DFT results

r²SCAN run on Ag3Ni2In (space group #187), +2% biaxial strain in the (0001) plane, other dimensions held finished: mean nearest-neighbor separation = 2.711 Å, shortest In–neighbor distance in the first coordination shell = 2.645 Å, distance from In to its farthest first-shell neighbor = 2.958 Å
GGA-PBEsol run on W2MoGe2Si4 (space group Cm), -4.5% uniaxial strain along [010], other dimensions held finished: mean nearest-neighbor separation = 2.567 Å, shortest Ge–neighbor distance in the first coordination shell = 2.602 Å, distance from Ge to its farthest first-shell neighbor = 2.672 Å
GGA-PBEsol run on Pb2GeSiO8 (space group P3m1), on the lattice of Sn2GeSiO8 finished: mean nearest-neighbor separation = 1.767 Å, average nearest-neighbor distance at the 4-coordinate Pb site = 1.959 Å
GGA-PBEsol run on LiLu2Pt (space group #225), +1.6% uniaxial strain along [001], other dimensions held finished: mean nearest-neighbor separation = 2.958 Å, shortest Pt–neighbor distance in the first coordination shell = 2.958 Å, distance from Pt to its farthest first-shell neighbor = 2.958 Å
GGA-PBEsol run on InAlNSb (space group #25), on the lattice of GaAlNSb finished: mean nearest-neighbor separation = 2.111 Å, average nearest-neighbor distance at the 2-coordinate In site = 2.178 Å
GGA-PBE run on Zr3AlC2 (space group P63/mmc), on the lattice of Nb3AlC2 finished: mean nearest-neighbor separation = 2.301 Å, average distance from the Zr site to its first coordination shell = 2.222 Å
GGA-PBEsol run on AlNb3 (space group #225), on the lattice of AlW3 finished: mean nearest-neighbor separation = 2.713 Å, average nearest-neighbor distance at the 8-coordinate Nb site = 2.713 Å
GGA-PBEsol run on Ba2CuWO6 (space group #225), +2.4% shear strain between [110] and [001] finished: mean nearest-neighbor separation = 2.131 Å, shortest W–neighbor distance in the first coordination shell = 1.933 Å, distance from W to its farthest first-shell neighbor = 1.933 Å
GGA-PBE run on AuGaGeSe4 (space group #82), +4.5% shear strain between [001] and [100] finished: mean nearest-neighbor separation = 2.453 Å, shortest Ga–neighbor distance in the first coordination shell = 2.457 Å, distance from Ga to its farthest first-shell neighbor = 2.486 Å
GGA-PBE run on Zn2FeSi (space group #225), on the lattice of Co2FeSi finished: mean nearest-neighbor separation = 2.434 Å, average nearest-neighbor distance at the 8-coordinate Zn site = 2.434 Å
GGA-PBE run on CaBaTi2O6 (space group P4/mmm), on the lattice of CaPbTi2O6 finished: mean nearest-neighbor separation = 2.105 Å, average nearest-neighbor distance at the 12-coordinate Ba site = 2.829 Å
GGA-PBEsol run on Ge3Si3N8 (space group #146), +1.5% uniaxial strain along [0001], other dimensions held finished: mean nearest-neighbor separation = 1.772 Å, shortest Si–neighbor distance in the first coordination shell = 1.743 Å, distance from Si to its farthest first-shell neighbor = 1.790 Å
r²SCAN run on K4AgAuBi2 (space group #12), +1% biaxial strain in the (100) plane, other dimensions held finished: mean nearest-neighbor separation = 3.209 Å, shortest Au–neighbor distance in the first coordination shell = 2.763 Å, distance from Au to its farthest first-shell neighbor = 2.763 Å
GGA-PBE run on Ti3Sb (space group #223), -3% uniaxial strain along [110], other dimensions held finished: mean nearest-neighbor separation = 2.649 Å, shortest Ti–neighbor distance in the first coordination shell = 2.559 Å, distance from Ti to its farthest first-shell neighbor = 3.211 Å
GGA-PBEsol run on Au2GeO2 (space group #15), on the lattice of Ag2GeO2 finished: mean nearest-neighbor separation = 2.015 Å, average nearest-neighbor distance at the 2-coordinate Au site = 2.088 Å
r²SCAN run on In2Ga3AlSb6 (space group #156), +1% biaxial strain in the (0001) plane, other dimensions held finished: mean nearest-neighbor separation = 2.707 Å, shortest Al–neighbor distance in the first coordination shell = 2.685 Å, distance from Al to its farthest first-shell neighbor = 2.719 Å
GGA-PBE run on In4Sb3P (space group #215), on the lattice of In4As3P finished: mean nearest-neighbor separation = 2.582 Å, average nearest-neighbor distance at the 4-coordinate Sb site = 2.708 Å
r²SCAN run on Ga4As3Sb (space group R3m), -2.4% biaxial strain in the (0001) plane, other dimensions held finished: mean nearest-neighbor separation = 2.447 Å, shortest As–neighbor distance in the first coordination shell = 2.423 Å, distance from As to its farthest first-shell neighbor = 2.444 Å
GGA-PBEsol run on ZrSSe, sheet, +2% biaxial strain in its plane finished: mean nearest-neighbor separation = 2.602 Å, distance between the outermost atomic planes = 2.955 Å, shortest Zr–neighbor distance in the first coordination shell = 2.555 Å, distance from Zr to its farthest first-shell neighbor = 2.696 Å
GGA-PBE run on molybdenum disulphide (MoS2), 2D sheet, -2% biaxial strain in its plane finished: mean nearest-neighbor separation = 2.408 Å, distance between the outermost atomic planes = 3.497 Å, shortest Mo–neighbor distance in the first coordination shell = 2.383 Å, distance from Mo to its farthest first-shell neighbor = 2.735 Å
GGA-PBEsol run on Ga2AlP3 (space group #9), +2.25% uniaxial strain along [001], other dimensions held finished: mean nearest-neighbor separation = 2.369 Å, shortest P–neighbor distance in the first coordination shell = 2.367 Å, distance from P to its farthest first-shell neighbor = 2.393 Å
GGA-PBEsol run on Fe2CoNi (space group #123), -2.25% uniaxial strain along [100], other dimensions held finished: mean nearest-neighbor separation = 2.436 Å, shortest Fe–neighbor distance in the first coordination shell = 2.436 Å, distance from Fe to its farthest first-shell neighbor = 2.491 Å
r2SCAN+D3(BJ) run on W3NbS7Se (space group #156), +2% biaxial strain in the (0001) plane, other dimensions held finished: mean nearest-neighbor separation = 2.447 Å, shortest S–neighbor distance in the first coordination shell = 2.423 Å, distance from S to its farthest first-shell neighbor = 2.461 Å
DFT-LDA run on TiNbN2 (space group #12), +1.6% uniaxial strain along [100], other dimensions held finished: mean nearest-neighbor separation = 2.131 Å, shortest Ti–neighbor distance in the first coordination shell = 2.102 Å, distance from Ti to its farthest first-shell neighbor = 2.157 Å